Simulation summary

Crystal; Case; Method; Remark; Result
(CH3)2NNH2(ads) → CH3N(CH2)NH2(ads) + H(ads) on Me-amd-precovered (2.5 nm⁻²) Ir(111); 1.61 nm² cell, Me-amd: N,N'-dimethylacetamidinate; rev-vdW-DF2; "this method missed its lab check on clean surfaces' barriers; any barrier to entering the layer is left out"; saddle-point energy with respect to the gaseous reactant -0.28 eV
reaction Ru(cymene)(chd)* → Ru(cymene)* + chd* on Ru(10-15) precovered with 0.6 cymene per nm²; 1.69 nm² cell, chd: 1,3-cyclohexadiene, cymene: p-cymene; rev-vdW-DF2; "this method missed its lab check on clean surfaces' barriers; the barrier may be far too high, as the path may not begin at the reactant's lowest pose; the layer rearranges into a higher form than its reference, and a lower one may exist; close to its periodic image, so may depend on the cell's size; the search may have missed a lower arrangement of the layer"; "saddle-point energy with respect to the gaseous reactant -4.21 eV; difference in gas-referenced transition-state energy between the covered and clean surfaces (covered − clean) 0.98 eV"
dissociation of one N(CH3)2 ligand from adsorbed Mo((CH3)3CN)2(N(CH3)2)2, giving Mo((CH3)3CN)2(N(CH3)2)* and N(CH3)2*, on Mo(321) at a NH precoverage of 9.0 nm⁻²; A = 1.67 nm²; r2SCAN+rVV10//rev-vdW-DF2; "the same calculation in rev-vdW-DF2 missed its lab check on clean surfaces' barriers; the layer rearranges into a higher form than its reference, and a lower one may exist; the search may have missed a lower arrangement of the layer; any barrier to entering the layer is left out"; saddle-point energy with respect to the gaseous reactant -2.12 eV